Within r2SCAN, cubic ZnCd₂ [Fm3̄m, No. 225] (remark: doubtful) is found to have a mean density of states in a window of roughly ±0.2 eV centred on E_F of 0.337 states/eV per atom and a Fermi velocity averaged over the Fermi surface of 13.35 10⁵ m/s.

Within r2SCAN, rhombohedral Ga₇NAs₆ [R3m, No. 160] (on the lattice of Ga7NP6) is found to have a ⟨d_NN⟩ of 2.268 Å and an average As-site bond length (4 nearest neighbors) of 2.341 Å.